Calculated properties

## TaCoMo (P3m1, no. 156)
PBE results
a-axis length: 4.437 Å
lattice constant c: 2.673 Å
density: 12.24 g/cm^3
average distance from each atom to its closest neighbor: 2.673 Å

## Hf2Zr2NbC3N2 (Imm2, no. 44), -3% biaxial strain in the (100) plane
r2SCAN results
a-axis length: 3.314 Å
b lattice parameter: 4.433 Å
lattice constant c: 15.74 Å
density: 10.00 g/cm^3
average distance from each atom to its closest neighbor: 2.217 Å
smallest first-neighbour distance of nitrogen: 2.216 Å

## paraelectric SnPS3
PBE results
a-axis length: 6.626 Å
b lattice parameter: 7.702 Å
lattice constant c: 11.44 Å
density: 3.365 g/cm^3
average distance from each atom to its closest neighbor: 2.186 Å
conventional unit cell angle β: 123.8 °
experiment: SnPS3 (monoclinic, second modification): density 3.56 g/cm³

## Li4H4SeSO10 (P1, no. 1), +0.5% uniaxial strain along [100]
PBEsol results
a-axis length: 4.878 Å
b lattice parameter: 5.537 Å
lattice constant c: 8.302 Å
density: 2.344 g/cm^3
average distance from each atom to its closest neighbor: 1.470 Å
smallest first-neighbour distance of lithium: 1.919 Å